| crystal | space group | method | mean atomic volume [Å³ per atom] |
|---|---|---|---|
| ordered Na$_2$Se$_{0.8}$S$_{0.2}$ | I4/m, No. 87 | r²SCAN+rVV10 | 25.0 |